Simulation summary

formula; case; functional; intrinsic atomic orbital partial charge on the central germanium atom [e]; charge of the departing Si atom in the intrinsic atomic orbital basis [e]
TS2 of the aqueous Ge(SiH3)(OH)2-SiH3 + H2O reaction (Ge–Si cleavage, cluster model of SiGe); "2 further explicit waters, in pure water, direct path with no adduct; at this point: 2 H transfers"; ωB97M-V/SMD//B3LYP-D4; 1.32; -0.23